DFT results

r²SCAN run on Y3Mg2CrS8 (No. 166) finished: field gradient Vzz (Cr) = 0.72 ×10²¹ V/m², field gradient's asymmetry (Cr) = 0.01, quadrupole coupling size (Cr) = 2.62 MHz, highest NQR line (Cr) = 1.31 MHz
r²SCAN run on RbCaIrH6 (No. 216) finished: field gradient Vzz (Rb) = 0.00 ×10²¹ V/m², field gradient Vzz (Ca) = 0.00 ×10²¹ V/m², field gradient Vzz (Ir) = 0.00 ×10²¹ V/m², field gradient Vzz (H) = 1.16 ×10²¹ V/m², field gradient's asymmetry (H) = 0.02, quadrupole coupling size (H) = 0.081 MHz
r²SCAN run on WMo14Cr (No. 123) finished: field gradient Vzz (W) = -0.86 ×10²¹ V/m², field gradient's asymmetry (W) = 0.00, field gradient Vzz (Cr) = -0.26 ×10²¹ V/m², field gradient's asymmetry (Cr) = 0.00, quadrupole coupling size (Cr) = 0.932 MHz, highest NQR line (Cr) = 0.466 MHz
r²SCAN run on Zr4RuZn3 (P4/mmm) finished: field gradient Vzz (Ru) = -2.71 ×10²¹ V/m², field gradient's asymmetry (Ru) = 0.00, quadrupole coupling size (Ru) = 30.1 MHz, highest NQR line (Ru) = 9.04 MHz
r²SCAN run on NdTiGe (P4/nmm) finished: field gradient Vzz (Ti) = -0.34 ×10²¹ V/m², field gradient's asymmetry (Ti) = 0.00, quadrupole coupling size (Ti) = 2.05 MHz, highest NQR line (Ti) = 0.440 MHz, field gradient Vzz (Ge) = 2.30 ×10²¹ V/m², field gradient's asymmetry (Ge) = 0.00
r²SCAN run on MnRuIr3 (No. 12) finished: field gradient Vzz (Mn) = -1.22 ×10²¹ V/m², field gradient's asymmetry (Mn) = 0.97, quadrupole coupling size (Mn) = 9.75 MHz, highest NQR line (Mn) = 2.59 MHz, field gradient Vzz (Ru) = -1.50 ×10²¹ V/m², field gradient's asymmetry (Ru) = 0.36
r²SCAN run on FeNi6Cu (No. 123) finished: field gradient Vzz (Fe) = -0.39 ×10²¹ V/m², field gradient's asymmetry (Fe) = 0.00, field gradient Vzz (Cu) = 0.29 ×10²¹ V/m², field gradient's asymmetry (Cu) = 0.00, quadrupole coupling size (Cu) = 1.54 MHz, highest NQR line (Cu) = 0.769 MHz
r²SCAN+rVV10 run on ZnTlSb (No. 62) finished: field gradient Vzz (Sb) = -1.03 ×10²¹ V/m², field gradient's asymmetry (Sb) = 0.37, quadrupole coupling size (Sb) = 13.5 MHz, highest NQR line (Sb) = 3.94 MHz